## gas-phase dissociative ionization e⁻ + Ta(iPr)F4 → Ta(iPr)F3 + F⁺ + 2 e⁻
ωB97M-V//ωB97X-D3(BJ) results
remark: not checked against measurements
thermodynamic threshold (T = 0 K): 23.47 eV

## hydrogen interstitial (H_i) in amorphous In-Zn oxide with In:Zn = 2:1, charge -1, with H bonded to Zn at 1.56 Å, Zn at 2.08 Å, and 2.48 Å from the nearest O
r2SCAN meta-GGA results
remark: a learned potential made the glass; this method's wavenumbers just missed their lab check
highest harmonic wavenumber of H: 1757 cm⁻¹
net atomic charge of H from Bader analysis: -0.41 e